[r2SCAN-D4//ωB97X-D3(BJ)] electron-impact cracking of GaHCl gas to GaCl⁺ + H + 2e⁻ (remark: not checked against measurements): thermochemical threshold at 0 K = 10.95 eV
[r²SCAN] amorphous In-Ga-O with In:Ga = 1:1, O atom (bonded to 1 In and 3 Ga; 3.73 Å from the defect) at interstitial H (charge -1; as a hydroxyl; nearest metals Ga at 2.4 Å, Ga at 2.5 Å, Ga at 2.5 Å, Ga at 2.8 Å and In at 2.9 Å) (remark: such values missed their lab check; a learned potential made the glass; it may ionize in a larger cell; metals trap two of the electrons, and in HSE06 such forms are almost never as stable as charge +1; includes a lasting rearrangement of the glass; the sign means little, as η is near 1): ¹⁷O quadrupole coupling C_Q (eQV_zz/h) = 2.71 MHz, asymmetry parameter η of the electric field gradient tensor = 0.97
[PBE0-D3(BJ)/SMD//B3LYP-D4 with no outer waters and a literature proton hydration energy] ligand exchange [Zr(OH)₄(H₂O)₂] + CH₃O₃S⁻ + H⁺ → [Zr(CH₃O₃S)(OH)₃(H₂O)₂] + H₂O in water, ligand, in any protonation state: methanesulfonate (remark: not checked against measurements, and ωB97M-V/SMD's mean absolute error on binding constants is 8.1 log units): common logarithm of the reaction equilibrium constant at 25 °C = 8.2
[r²SCAN] Re substituting for Mo at the Σ9 (114)[1-10] symmetric tilt grain boundary in bcc Mo, one Re atom per 0.21 nm² of boundary, pulled along its normal at 0 K with the lateral lattice held, 36-site bicrystal 4.5 Å across at its narrowest with boundaries 14 Å apart, strain counted from the clean bicrystal's length, tension positive (remark: not fully relaxed): normal stress at 14.25% strain = 21.3 GPa, normal stress at 15% strain = 19.3 GPa
[LC-ωPBE-D3(BJ)/SMD//B3LYP-D4] aqueous-phase scission of the silicon–oxygen bond in SiF₃-OSiH₃ (a molecular model for SiO₂) by H₂SO₄, 3 further explicit waters, etchant at 1 mol/L, its parts already together, associative path (remark: this method missed its lab check): Gibbs free energy of activation ΔG‡ at 25 °C for the greatest climb from the reactants or any previously reached minimum = 69.8 kJ mol⁻¹, log10 of the reaction rate per bond in 1/s from the Eyring equation at 25 °C with the preassociated etchant complex at 1 M = 0.6
[BEEF-vdW on rev-vdW-DF2 geometries] bare (100)-oriented TiN surface, ordered monolayer of the carboxylic acid C13H10O2 (R-COOH → RCOO* + ½ H2, R = biphenyl-4-yl) (remark: this kind of calculation missed its lab check): most favourable monolayer density in terms of energy per molecule (of 3.2, 3.74 and 4.48) = 3.74 molecules/nm²
[a collision-limit estimate on PBE0-D3(BJ)] gas-phase reaction [Ge(NEtMe)2]2 → 2 Ge(NEtMe)2 (remark: not checked against measurements; at the collision or kT/h limit): log10 of an upper bound on the high-pressure rate constant in s⁻¹ at 300 °C = 13.1
[transition-state theory on optB88-vdW//r2SCAN+rVV10] bare Pt(111), HfCl4 adsorbed on a full inhibitor layer of trimethoxy(propyl)silane (bound by Si(nPr)(OMe)3 → SiC6H15O3* + ½ H2; 1.8 per nm²), less one molecule per cell,, 1.67 nm² cell (remark: not checked against measurements; with estimated vibrations): activation energy for molecular desorption from the Arrhenius equation at 250 °C = 2.20 eV, log10 of the rate coefficient for molecular desorption in s⁻¹ at 150 °C = -9.1, log10 of the rate coefficient for molecular desorption in s⁻¹ at 250 °C = -4.0, log10 of the rate coefficient for molecular desorption in s⁻¹ at 350 °C = -0.6
[PBE0-D3(BJ)/SMD//B3LYP-D4] oxidative attack of H₂O₂ on the Si–Si bond of Si(SiH₃)₂(OH)–SiH₃ (a cluster representing silicon) in water, no further explicit waters, etchant at 1 mol/L, one-step oxidation (remark: this method missed its lab check; the change with temperature is unreliable; a closed shell was kept, though an open one is lower): log10 of the Eyring rate constant per bond (s⁻¹) at 80 °C and 1 M etchant = -7.1
[r2SCAN ΔSCF on r2SCAN+rVV10 geometries] 1 ML H(fcc)/Ru(0001), F atom (in CHF3, which has no bond to the surface; bonded to C; one of 3 alike) of reacted CF3 (turned into CHF3 (with H from the slab, with no bond to the surface)), coverage 0.99 per nm² (remark: its lab check passed, but had no case like this; other products may be lower): F 1s binding energy (referenced to the Fermi level, calibrated to one measured line) = 687.65 eV
[r²SCAN] low-density a-InGaZnO₄ (ρ = 4.75 g/cm³), O atom (bonded to 2 In and 1 Zn at 1.89 to 2.12 Å), defect-free, quenched sample 4 (remark: such values missed their lab check; a learned potential made the glass): ¹⁷O quadrupole coupling C_Q (eQV_zz/h) = 5.42 MHz, asymmetry parameter η of the electric field gradient tensor = 0.52
[B2GP-PLYP-D3(BJ)//ωB97X-D3(BJ)] gaseous IrOF⁻, doublet, anion of: fluorooxoiridium: change in electronic energy from doublet to quartet = 0.49 eV
[ωB97M-V/C-PCM//B3LYP-D4] aqueous Ge-H hydrolysis of the SiGe model cluster Ge(SiH₃)₂F-H by H2O, 3 further explicit waters, in pure water, associative path (remark: this method missed its lab check; ωB97M-V's barriers for Ge and SiGe are far above those from measured etch rates): Gibbs free energy of activation ΔG‡ at 25 °C for the greatest climb from the reactants or any previously reached minimum = 144.7 kJ mol⁻¹, per-bond log10 TST rate (rate in s⁻¹) in water alone at T = 25 °C = -12.6
[scalar-relativistic LDA] free pair of neutral cobalt and niobium atoms, lowest electronic state found, relative to the separate atoms (remark: not checked against measurements): pair potential V(r) at r = 1.2 Å = 28.89 eV, pair potential V(r) at r = 1.3 Å = 13.85 eV, pair potential V(r) at r = 1.4 Å = 4.931 eV, pair potential V(r) at r = 1.5 Å = -0.182 eV, pair potential V(r) at r = 1.6 Å = -2.982 eV, pair potential V(r) at r = 1.8 Å = -5.009 eV
[harmonic transition-state theory on r2SCAN+rVV10//rev-vdW-DF2] cyclo[CH(CH₂CH₃)CH₂CH₂CH₂CH₂]* → cyclo[C(CH₂CH₃)CH₂CH₂CH₂CH₂]* + H* on Si-terminated IrSi(011) (b < a < c) (remark: the same calculation in rev-vdW-DF2 missed its lab check on barriers): log10(kf/s⁻¹) at 200 °C = 1.9, log10(kf/s⁻¹) at 300 °C = 3.7, log10(kf/s⁻¹) at 400 °C = 5.0, log10 of the reverse rate coefficient in s⁻¹ per surface site at 300 °C, for unit coverages of the reacting species = -1.5, log10 of the reaction probability per incident gas molecule at 300 °C = -6.7
[r2SCAN+rVV10] amorphous HfO₂ with 6.7 OH per 100 Å² of surface, reaction O-H* + HfCp(NMe2)3 → O-Hf(C5H5)(NMe2)2* + HNMe2 (HfCp(NMe2)3 = (cyclopentadienyl)tris(dimethylamido)hafnium) at a full inhibitor layer of (dimethylamino)trimethylsilane (bound by SiMe3(NMe2) + H* → SiC3H9* + C2H7N; 2.5 per nm²), less one molecule per cell,, 1.19 nm² cell (remark: one patch of a glass that a learned potential made): Bader partial charge on the reacting H atom in the transition-state structure = 0.56 e, Bader partial charge on the reacting Hf atom in the transition-state structure = 2.35 e, Bader partial charge on the reacting N atom in the transition-state structure = -1.24 e
[scalar-relativistic LDA] an isolated pair of neutral Si and Cs atoms, lowest electronic state found, head-on collision, by centre-of-mass energy (remark: not checked against measurements): closest-approach distance at 1000 eV = 0.564 Å, closest-approach distance at 3000 eV = 0.3783 Å
[CCSD(T)//ωB97X-D3(BJ)] the gas-phase dissociative electron attachment e⁻ + AlH2(tBu) → AlH2 + tBu⁻ (remark: not checked against measurements): thermochemical threshold at 0 K = 2.96 eV
[r2SCAN+rVV10] pristine W(110), MoCl5 adsorbed on a full inhibitor layer of 1,2,4-triazole (bound by triazole → C2H3N3*; 2.7 per nm²), 1.48 nm² cell (remark: not checked against measurements; the inhibitors move aside, over an unknown barrier): adsorption energy for molecular (undissociated) adsorption, negative if favorable = -2.60 eV
[rev-vdW-DF2//r2SCAN+rVV10] anatase TiO₂(001) with a terminal hydroxyl coverage of 4.7 OH/nm², reaction O-H* + O-Ti(OiPr)3* → (O)2Ti(OiPr)2* + iPrOH (later ligand exchange; following O-H* + Ti(OiPr)4 → O-Ti(OiPr)3* + iPrOH; the grafted Ti is bonded to one O and one OH of the surface), 1.28 nm² cell (remark: r2SCAN+rVV10 missed its lab check on barriers): activation energy = 0.12 eV, reverse activation energy from the adsorbed products = 0.04 eV, overall activation energy, largest rise from any state to a later one, with desorption included = 1.32 eV
[RPBE + transition-state theory with a kT/h prefactor] Si(110)/SiO₂/HfO₂ system, Si dangling bond (backed by three Si, a centre of the Pb family) near the interface, 0.9 Å into the Si from interface 1, the upper (110) face of Si against SiO2, total charge 0, reaction: Si• + H2 → Si-H + H (remark: one path at one site in one model; the released atom ends up bonded, not free; the same calculation in HSE06 missed its lab check): log₁₀ of the forward reaction rate (s⁻¹) including zero-point energy at 125 °C = -3.5, log₁₀ of the forward reaction rate (s⁻¹) including zero-point energy at 400 °C = 3.4, log10 kr (s⁻¹, ZPE-corrected, T = 125 °C) = 1.3, log10 kr (s⁻¹, ZPE-corrected, T = 400 °C) = 6.3
[HSE06] monoclinic ZrO2 (space group P21/c), Cr on Zr's site, net spin 0 μB at charge +2 and 1 μB at charge +1 (remark: the same atoms are lower as another defect; the spin is unsure; a lower electronic state was found; such values missed their lab check): emission FWHM at 0 K for electron capture in charge state +2 = 0.54 eV
[r2SCAN+rVV10] amorphous silicon oxycarbide with 9% C and no H (modelled as Si42C10O64), reaction Si-O + HF → Si-F + H-O of one molecule with one Si-O bond, at one 1.63 Å bond picked as typical, with the attacked Si bonded to 4 O, and the leaving O to 2 Si at an angle of 134° to the bond (remark: the glass is a bond-switching model; the attacked bond doesn't fully break): theoretical Eg(Γ) at the transition state = 5.50 eV, theoretical product-state energy gap of the cell at the Gamma point = 5.51 eV
[ωB97M-V//ωB97X-D3(BJ)] gas-phase dissociation GaH(NMe2) → GaH + NMe2 (remark: not checked against measurements): bond dissociation energy at 0 K = 1.54 eV